DFT results

Task: estimate the r2SCAN+rVV10 result for cadmium sulphide (CdS) (R3m, rhombohedral) (at 300 K).
Answer: frequency ω at which the normalized cumulative κ$_{L}$ reaches 50% 36 cm-1 and frequency ω at which the normalized cumulative κ$_{L}$ reaches 90% 72 cm-1

Q: What does r2SCAN+rVV10 give for scandium bromide (ScBr$_{3}$) (R$\bar{3}$, rhombohedral) (at 600 K)?
A: The frequency ω at which the normalized cumulative κ$_{L}$ reaches 50% is 34 cm-1 and the frequency ω at which the normalized cumulative κ$_{L}$ reaches 90% is 107 cm-1.

Q: What does r²SCAN give for Cu6Fe2SnS8 (P-4m2) (at 300 K)?
A: The frequency ω at which the normalized cumulative κ$_{L}$ reaches 50% is 33 cm-1 and the frequency ω at which the normalized cumulative κ$_{L}$ reaches 90% is 61 cm-1.

Q: What does r²SCAN give for Y$_{3}$O$_{2}$F$_{5}$ (Pnma, orthorhombic) (at 600 K)?
A: The frequency ω at which the normalized cumulative κ$_{L}$ reaches 50% is 72 cm-1 and the frequency ω at which the normalized cumulative κ$_{L}$ reaches 90% is 201 cm-1.

Task: estimate the r²SCAN result for La$_{3}$CuO$_{6}$ (P2/m, monoclinic) (at 600 K).
Answer: frequency ω at which the normalized cumulative κ$_{L}$ reaches 50% 57 cm-1 and frequency ω at which the normalized cumulative κ$_{L}$ reaches 90% 312 cm-1

Q: What does r²SCAN give for magnesium chromate (MgCrO$_{4}$) (Cmcm, orthorhombic) (at 300 K)?
A: The frequency ω at which the normalized cumulative κ$_{L}$ reaches 50% is 100 cm-1 and the frequency ω at which the normalized cumulative κ$_{L}$ reaches 90% is 237 cm-1.

Q: What does r²SCAN give for YScS$_{3}$ (Pnma, orthorhombic) (at 300 K)?
A: The frequency ω at which the normalized cumulative κ$_{L}$ reaches 50% is 58 cm-1 and the frequency ω at which the normalized cumulative κ$_{L}$ reaches 90% is 229 cm-1.

Q: What does r2SCAN+rVV10 give for Rb$_{2}$MnTe$_{2}$ (Ibam, orthorhombic) (at 300 K)?
A: The frequency ω at which the normalized cumulative κ$_{L}$ reaches 50% is 25 cm-1 and the frequency ω at which the normalized cumulative κ$_{L}$ reaches 90% is 68 cm-1.

Task: estimate the r²SCAN result for alpha-diantimony tetroxide (at 600 K).
Answer: frequency ω at which the normalized cumulative κ$_{L}$ reaches 50% 56 cm-1 and frequency ω at which the normalized cumulative κ$_{L}$ reaches 90% 228 cm-1

Task: estimate the r²SCAN result for skutterudite Sn$_{3}$Ir$_{2}$Se$_{3}$ (at 600 K).
Answer: frequency ω at which the normalized cumulative κ$_{L}$ reaches 50% 35 cm-1 and frequency ω at which the normalized cumulative κ$_{L}$ reaches 90% 67 cm-1

Q: What does r²SCAN give for orthorhombic gadolinium aluminate (at 300 K)?
A: The frequency ω at which the normalized cumulative κ$_{L}$ reaches 50% is 68 cm-1 and the frequency ω at which the normalized cumulative κ$_{L}$ reaches 90% is 362 cm-1.

Q: What does r2SCAN+rVV10 give for CsMnAs (P4/nmm, tetragonal) (at 300 K)?
A: The frequency ω at which the normalized cumulative κ$_{L}$ reaches 50% is 43 cm-1 and the frequency ω at which the normalized cumulative κ$_{L}$ reaches 90% is 109 cm-1.

Task: estimate the r²SCAN result for Sr$_{4}$AlRuO$_{8}$ (Cmmm, orthorhombic) (at 300 K).
Answer: frequency ω at which the normalized cumulative κ$_{L}$ reaches 50% 72 cm-1 and frequency ω at which the normalized cumulative κ$_{L}$ reaches 90% 245 cm-1

Q: What does r2SCAN+U give for BaV$_{4}$O$_{9}$ (P2/c, monoclinic) (at 300 K)?
A: The frequency ω at which the normalized cumulative κ$_{L}$ reaches 50% is 54 cm-1 and the frequency ω at which the normalized cumulative κ$_{L}$ reaches 90% is 215 cm-1.

Q: What does r2SCAN+rVV10 give for CsLuS$_{2}$ (P6$_{3}$/mmc, hexagonal) (at 300 K)?
A: The frequency ω at which the normalized cumulative κ$_{L}$ reaches 50% is 54 cm-1 and the frequency ω at which the normalized cumulative κ$_{L}$ reaches 90% is 106 cm-1.

Q: What does r2SCAN+U give for perovskite TmVO$_{3}$ (at 600 K)?
A: The frequency ω at which the normalized cumulative κ$_{L}$ reaches 50% is 62 cm-1 and the frequency ω at which the normalized cumulative κ$_{L}$ reaches 90% is 308 cm-1.